{"compound": "bare Pt(111)", "system": "surface Pt atom (bonded to 9 Pt, and to O of the adsorbate; 0.1 Å above the adsorbate-free surface's top heavy atom; one of 3 alike) beside reacted N2O (split into N2 (on Pt) and O (on Pt)), coverage 0.94 per nm²", "method": "r²SCAN+rVV10", "remark": "other products may be lower", "shortest Pt–Pt bond length [Å]": 2.71, "maximum Pt–Pt bond length [Å]": 2.98, "d(Pt–O_ads) [Å]": 2.03}